DFT results

1. Fe₆HfGe₆ (P6/mmm), transition: Néel: r2SCAN energy of the spin-disordered state relative to the magnetically ordered state 241 meV per spin, retention of local moment size upon spin disordering 93 %, pressure change on spin disordering -0.1 GPa